Simulation summary

According to PBEsol ΔSCF on r2SCAN+rVV10 geometries, a C atom (bonded to 2 H, N and C; one of 3 alike) of intact adsorbed Hf(NEtMe)4 on bare monoclinic ZrO2(-111) (coverage 0.75 per nm²) (remark: not checked against measurements) has a C 1s core-level shift with respect to C bound to 2 H, N and C in gaseous TEMAH of -0.44 eV.
According to HSE06 on r2SCAN+rVV10 geometries, brookite TiO2 with 4 Al for Ti and 4 Sb for Ti in 8 formula units (lowest arrangement found, stress-free) (remark: the same calculation in r2SCAN+rVV10 missed its lab check; these methods wrongly put other TiO2 phases below rutile; the brookite cell's phonons weren't tested) has an E_rel (rutile reference) of 115.5 meV per formula unit.